DD-PBE0 on HSE06 geometries gives the V_N-O_N associate in wurtzite AlN [P6₃mc] (charge +1, spin 1/2, about Cs symmetry, nucleus: Al with 3 N at 1.88 to 1.92 Å, 2.92 Å from the atom with the most spin) an e²qQ/h of ²⁷Al of 9.10 MHz and a Voronoi atomic spin population ρ of 0.100 electrons.